DFT results

Q: What does r²SCAN-L give for Pt4Mn3Fe (I4/mmm) (remark: not the ground state)?
A: The magnetic moment is 2.02 μB per atom.